Computed values

r2SCAN+rVV10 on r2SCAN geometries gives brittle cleavage along a (10-10) sheet of Cu solutes occupying Ta lattice sites in hexagonal TaN in P-6m2 (WC-type structure, 2.95 Cu per nm² or 1 per 4 primitive cells of the plane, neutral cell, cut between atomic planes 1.70 Å apart, with N outermost on one side and Ta on the other) (remark: not checked against measurements; r2SCAN probably overstates the clean faces' magnetism) a change in the work of rigid separation from the pure host value, per copper atom of -4.18 eV, a critical stress σ<sub>c</sub> for rigid cleavage, estimated at the r²SCAN peak-stress opening of 45.9 GPa and a relative shift of the maximum traction from the pure-crystal value, estimated at the opening of maximum traction in r2SCAN of -29.4 %.